First-principles data

formula & space group & theory & remark & result \\
\hline
La2Si6O15 & P63/m & r²SCAN & without LO-TO splitting & maximum zone-center phonon frequency (no LO-TO splitting) 1184 cm⁻¹ \\
Re$_3$BeAlSi$_4$ & I4mm & HSE06 & - & magnetic moment per atom 0.00 Bohr magnetons per atom \\